First-principles data

Q: What does r²SCAN give for a Zn atom (bonded to 4 O; 3.64 Å from the defect) at an O vacancy holding one H (charge +1; as H on metal; the missing O was bonded to 1 In and 3 Zn; nearest metals Zn at 1.9 Å, Zn at 2.0 Å, In at 2.3 Å, Zn at 2.4 Å and Zn at 3.1 Å) in amorphous ternary oxide containing indium and zinc in a mole ratio of 1 to 3 (remark: not checked against measurements; a learned potential made the glass; without the cell's charged background, about 0.2 eV higher per unit of positive charge; with the core hole its sign may differ)?
A: The initial-state Zn 1s binding-energy shift (relative to its element's mean in the defect-free film) is -0.14 eV and the initial-state Zn 1s binding-energy shift (relative to the same atom without the defect) is -0.02 eV.

Task: estimate the r2SCAN+rVV10 result for a gain peak (mostly the antisymmetric deformation of CH3 bonded to N) in the infrared difference spectrum (after less before, reacting groups only, field normal to the surface, 20 cm-1 line width) of the step N-H* + SiMe2(NMe2)2 → N-SiMe(NMe2)2* + CH4 on β-phase Si3N4 (0001) surface with areal densities of 6.0 NH2/nm² and 6.0 NH/nm² (1.5 nm² supercell) (remark: not checked against measurements; the product may have lower forms).
Answer: infrared intensity gained (per cell, as that of one line of the same height) 17 km/mol

Q: What does HSE06//r2SCAN+rVV10 give for a-HfO2 (initially 6.7 OH/nm²) with 5.0 OH/nm² replaced by Br (surface unit cell of 1.20 nm²) (remark: a rebuilt layer, which a real surface needn't reach; one patch of a glass that a learned potential made)?
A: The highest occupied level of the slab (relative to vacuum) is -7.89 eV and the lowest unoccupied level of the slab (relative to vacuum) is -3.01 eV.

Q: What does binary-encounter-Bethe (BEB) theory on Hartree-Fock orbitals with an ωB97M-V threshold give for gaseous NbF4(NHMe) (name: tetrafluoro(methylamido)niobium) (remark: not checked against measurements; Hartree-Fock's electronic state may differ from DFT's)?
A: The electron-impact ionization rate coefficient (Maxwellian electrons, kT = 2 eV) is 9e-17 m³/s, the electron-impact ionization rate coefficient (Maxwellian electrons, kT = 3 eV) is 8.7e-16 m³/s, the electron-impact ionization rate coefficient (Maxwellian electrons, kT = 5 eV) is 7.3e-15 m³/s and the electron-impact ionization rate coefficient (Maxwellian electrons, kT = 10 eV) is 5.2e-14 m³/s.